With HSE06+D3, we obtain for a 2D sheet of Pt₂S₃Se (Cm, no. 8) (thickness 1 layer) a calculated Eg (direct) of 2.618 eV.
Calculations on a (100)-oriented GaInNSb surface (Pmn2₁, no. 31) (d_slab = 9.6 Å) with LDA yield a calculated Eg (direct) of 0.498 eV.
With HSE06, we obtain for Te (P3121) a calculated Eg (direct) of 0.831 eV. In the lab, it shows a band gap of 0.34 eV (300 K).
Calculations on the (10-10) surface of AlGeO3 (P-31m) (4.2 Å film) with HSE06 yield a calculated Eg (direct) of 4.336 eV.
Calculations on the (110) surface of Ga2GeS (I-42d) (15.8 Å film) with HSE06 yield a calculated Eg (direct) of 1.687 eV.
With HSE06, we obtain for a (100)-oriented Tl₂RbF₇ surface (Cmmm, no. 65) (d_slab = 3.4 Å) a calculated Eg (direct) of 3.981 eV.
Calculations on SrW2O6 (C2/m) with PBEsol yield a calculated Eg (direct) of 1.328 eV.
With LDA, we obtain for a 2D sheet of Mo₄Se₇S (R3m, no. 160) (2 layers thick) a calculated Eg (direct) of 1.432 eV.
With HSE06, we obtain for a (11-20)-oriented Al₃InBAs₅ surface (R3m, no. 160) (d_slab = 7.9 Å) a calculated Eg (direct) of 1.763 eV.
Calculations on a (100)-oriented MgSeO₃ surface (Pnma, no. 62) (d_slab = 8.8 Å) with PBEsol yield a calculated Eg (direct) of 3.280 eV.
Calculations on AgAsO₃ (R-3, no. 148) with HSE06 yield a calculated Eg (direct) of 2.048 eV.
Calculations on ScIn3AlN5 (Imm2) with HSE03 yield a calculated Eg (direct) of 1.378 eV.
Calculations on a (100)-oriented InPS₂Se₂ surface (C2, no. 5) (d_slab = 8.8 Å) with LDA yield a calculated Eg (direct) of 1.572 eV.
Calculations on a (10-11)-oriented Mg₂CaP₂O₈ surface (P-3, no. 147) (d_slab = 11.5 Å) with HISS yield a calculated Eg (direct) of 7.047 eV.
Calculations on Na₂CN₂ (C2/m, no. 12) with LDA yield a calculated Eg (direct) of 2.906 eV.
Calculations on a (001)-oriented rutile HfO₂ surface (d_slab = 4.8 Å) with HSE06@PBE yield a calculated Eg (direct) of 4.114 eV. In experiments on bulk HfO2 (phase not stated), the smallest direct gap is 5.9 eV.